First-principles data

cubic Cr4CdMgSe8 (space group F-43m, No. 216) / DFT (LDA) (remark: doubtful: it includes the strain energy of another functional's geometry) / energy of formation -0.57 eV per atom